{"formula": "GaZr2MoN5", "sg": "P1", "xc": "DFT-r2SCAN", "D_calc [g/cm^3]": 6.26, "energy relative to the most stable decomposition products [meV/atom]": 33, "DOS at the Fermi level [per eV per atom]": 0.06}
{"formula": "tantalum niobium beryllium boride (TaNb3Be4B4)", "sg": "P42cm", "xc": "DFT-r2SCAN", "critical shear strain γc at peak stress [%]": 28, "(001)[100] ideal shear strength [GPa]": 43.0}
{"formula": "hafnium molybdenum oxide (HfMoO5)", "sg": "Pnma", "xc": "DFT-r2SCAN", "D_calc [g/cm^3]": 4.43, "energy relative to the most stable decomposition products [meV/atom]": 24, "E_coh per atom [eV per atom]": 6.54}
{"formula": "AuGeP", "sg": "P21/c", "xc": "r²SCAN+rVV10", "magnetic moment [Bohr magnetons per atom]": 0.00}
{"formula": "rubidium hafnium tantalum telluride (Rb2HfTaTe6)", "sg": "Fm-3m", "xc": "r²SCAN+rVV10", "D_calc [g/cm^3]": 6.28, "energy relative to the most stable decomposition products [meV/atom]": 196, "E_coh per atom [eV per atom]": 3.84, "DOS at the Fermi level [per eV per atom]": 0.44}
{"formula": "Ni-Rh-In compound Ni9Rh4In3", "sg": "P-43m", "xc": "DFT-r2SCAN", "maximum local magnetic moment [Bohr magnetons]": 0.84, "volume magnetization μ0M [T]": 0.37, "spin polarization ratio at the Fermi energy (absolute value) [%]": 38, "energy change from FM to the most stable non-FM ordering [meV per magnetic atom]": 53}
{"formula": "NbSeO4", "sg": "Pnma", "xc": "HSE06+D3", "V/N [A^3/atom]": 13.9}
{"formula": "In2SnS5", "sg": "P-1", "xc": "r²SCAN+rVV10", "D_calc [g/cm^3]": 4.41, "E_coh per atom [eV per atom]": 3.62}
{"formula": "Zr-Cu compound Zr3Cu5", "sg": "P21", "xc": "DFT-r2SCAN", "D_calc [g/cm^3]": 7.78, "energy relative to the most stable decomposition products [meV/atom]": 45, "E_coh per atom [eV per atom]": 4.71, "DOS at the Fermi level [per eV per atom]": 0.66}
{"formula": "CuHg3AlO5", "sg": "P1", "xc": "r²SCAN+rVV10", "V/N [A^3/atom]": 13.7}
{"formula": "MnAlBO5", "sg": "Pnma", "xc": "r²SCAN+U", "calculated bandgap energy [eV]": 1.56}
{"formula": "gallium silicide (Ga16Si)", "sg": "P42/n", "case": "spin-restricted", "xc": "DFT-r2SCAN", "E_form [eV per atom]": 0.07}